methylated amorphous SiO2 (a model of SiOCH), with 2.8 Si-CH3 and 1.4 OH per nm², reaction O-H* + MoCl5 → O-MoCl4* + HCl at a full inhibitor layer of acetic acid (bound by AcOH + OH* → C2H3O2* + H2O; 0.7 per nm²), 1.45 nm² cell, gas at 10 Pa
functional: transition-state theory on HSE06-D3(BJ)//r2SCAN+rVV10
remark: not checked against measurements; one patch of a glass that a learned potential made; the slab may have a lower form; with estimated vibrations
log₁₀ of the net reaction rate per surface site (s⁻¹) at 250 °C, side reactions ignored: -16.2
log₁₀ of the net reaction rate per surface site (s⁻¹) at 400 °C, side reactions ignored: -12.8
log₁₀ of the net reaction rate per surface site (s⁻¹) at 550 °C, side reactions ignored: -10.6